Ba2CaTcO6 (I4/m, #87) was studied in r2SCAN meta-GGA, where its cell volume per atom equals 14.6 Å³/atom.

LiTlHgTe2 (001) (C2/m, #12) (film 9.1 angstroms in thickness) was studied in HSE06 hybrid DFT, where its VBM depth below vacuum equals 5.14 eV.

Within HISS, a two-dimensional structure of InSbS3 (C2/m, #12) (N = 2 layers) (remark: doubtful: the result may have an error that comes from the set-up or the analysis) is found to have a me* of 0.32 m_e.

Zr-site Hf in ZrTa3Nb4 (P4/mmm, #123) (site fraction 1/4) was studied in r2SCAN+SOC, where its electronic density of states near the Fermi level (within about 0.4 eV) equals 1.433 states/eV per atom.

Within DFT-LDA, TaW2SnS8 (Cm, #8) is found to have an electronic density of states near the Fermi level (within about 0.4 eV) of 0.314 states/eV per atom.

The (11-20) surface of CoPtNi2Si5 (P3m1) (7.5 Å film) was studied in DFT-LDA, where its work function equals 5.07 eV.

Within vdW-DF2, InAg (Pmma) (remark: doubtful: it includes the strain energy of another functional's geometry) is found to have an enthalpy of mixing ΔH_mix with respect to pure P63/mmc silver and P63/mmc indium of 78.06 meV atom⁻¹.

Within DFT (PBEsol), Ag substituting for Zn (next to 4 Ca and 4 La) in CaLa2Zn3 (P4/mmm) (1 in 12) is found to have a substitution energy E_sub of -0.08 eV.

Y3Cu (P4/mmm, #123) was studied in DFT (PBEsol), where its electronic density of states near the Fermi level (within about 0.4 eV) equals 1.297 states/eV per atom.

Within SG4, LaAgF4 (101) (P4/mmm, #123) (film 6.6 angstroms in thickness) (remark: doubtful: it includes the strain energy of another functional's geometry) is found to have an E_surf of 0.30 J m⁻².

MgPt2Al (I4/mmm, #139) was studied in PET-OMat-S (machine-learned potential), where its elastic tensor component C44 equals 78.99 GPa, its ν (Hill average) equals 0.336, its longitudinal sound velocity vl (polycrystalline) equals 4.392 km s⁻¹, its polycrystalline shear wave velocity equals 2.185 km s⁻¹ and its Debye temperature (elastic) equals 295.1 K.

Within r2SCAN meta-GGA, Sc4HfAl2 (10-11) (R-3m, #166) (film 4.1 angstroms in thickness) is found to have an E_surf of 1.58 J m⁻².